Computed values

When Si3Ge (P-4m2) with Mn on 2.08% of the Si sites (7.5×10²⁰ cm⁻³) (ordered alloy, periodic array of neutral dopants, site beside 2 Si and 2 Ge, at the undoped r2SCAN lattice, site symmetry mm2, no spin-orbit coupling) is calculated with TASK on r2SCAN geometries (remark: not checked against measurements; another form is close in energy, and other methods may prefer it; its carriers are neither clearly free nor bound; the valence band edge is ill-defined), the shift on doping of the fourth-lowest level into which the valence band edge splits (majority spin) is 0.575 eV and the spectral weight of the fourth-lowest level into which the valence band edge splits (majority spin) is 29 %.

When O-substituted BAs (F-43m, As-site dopant fraction 3.12%, dopant concentration 1.1×10²¹ cm⁻³) (periodic array of neutral dopants, at the undoped r2SCAN lattice, site symmetry mm2, no spin-orbit coupling) is calculated with HSE06 on r2SCAN geometries (remark: not checked against measurements; another form is close in energy, and other methods may prefer it), the shift on doping of the fourth-lowest level into which the valence band edge splits (majority spin) is 0.241 eV, the spectral weight of the fourth-lowest level into which the valence band edge splits (majority spin) is 18 %, the shift on doping of the fifth-lowest level into which the valence band edge splits (majority spin) is 1.222 eV and the spectral weight of the fifth-lowest level into which the valence band edge splits (majority spin) is 8.0 %.